DFT results

GGA-PBEsol run on AlInSb2 (I-42d), (110) surface, 4.5-Å-thick slab finished: mean nearest-neighbour distance = 2.674 angstrom, geometric slab thickness excluding atomic radii = 3.038 angstrom, shortest interatomic contact = 2.627 angstrom
PET-OMAD-S (machine-learned potential) run on MoWNb2 (Cmm2) finished: V/N = 16.5 Å^3/atom